NiVNb2 [Ama2] (+1.6% [010] uniaxial strain) was studied in DFT-r2SCAN, where its first-shell V bond distance (max.) equals 3.076 Å and its mean transverse normal strain equals -0.504 %.